Simulation summary

Calculations on the cadmium zinc selenide CdZn3Se4 (space group R3m) (under biaxial strain of +1.2% in the (11-20) plane) with r2SCAN+D3(BJ) yield a V/N of 24.1 Å3/atom.
With PET-OMAD-S+D3(BJ) (machine-learned potential), we obtain for the indium gallium aluminum antimonide In2Ga2AlSb5 (space group Imm2) a B0 of 50 GPa.